a-HfO2 (6.7 OH/nm²), Si atom (in Cl5Si2; bonded to 2 Cl and Si, and to O of the surface) of reacted Si2Cl6 (split into Cl5Si2 (on O) and Cl (with no bond to the surface)), coverage 0.84 per nm² by r2SCAN+rVV10 (remark: one small patch, and a learned potential made the glass; other products may be lower) => minimum Si–Cl bond length 2.04 Å, longest Si–Cl bond 2.05 Å, d_Si-Si 2.36 Å, adsorbate–surface Si–O bond length 1.60 Å, z − z(top heavy atom of the adsorbate-free surface) 0.1 Å
α-cristobalite SiO2(101) slab with single (Q3) silanols at a coverage of 4.9 nm⁻², Si atom (in Cl3Si; bonded to 3 Cl, and to O of the surface) of the adsorbed product of the step O-SiMe3* + SiCl4 → O-SiCl3* + SiMe3Cl (earlier: SiMe3(NMe2) binds at O-H and loses NMe2 as HNMe2), coverage 0.61 per nm² by r2SCAN+rVV10 (remark: the product may have lower forms) => minimum Si–Cl bond length 2.02 Å, longest Si–Cl bond 2.03 Å, adsorbate–surface Si–O bond length 1.60 Å, z − z(top heavy atom of the adsorbate-free surface) 1.2 Å